DFT results

crystal	case	method	remark	enthalpy relative to the separated reactants at 298 K [kJ/mol]
precursor complex for the gas-phase IrH(CO)<sub>4</sub> + SiH<sub>2</sub> → Ir(SiH<sub>3</sub>)(CO)<sub>4</sub> insertion	spin-zero state	ωB97M-V//ωB97X-D3(BJ)	not checked against measurements	-59.4